Simulation summary

When the recoil ejection of O from the surface of pristine (100) facet of MgO (θ = 50° from the outward normal, φ random over open azimuths, highest atom O with 5 O-Mg surface bonds, E$_{R}$ = 13.41 eV, 1.41 nm² cell, T = 0 K, one trajectory) is calculated with r2SCAN molecular dynamics, the m(O) within the atomic spheres at t = 55.8 fs is 1.01 μB and the m(O) within the atomic spheres at t = 67.3 fs is 1.10 μB.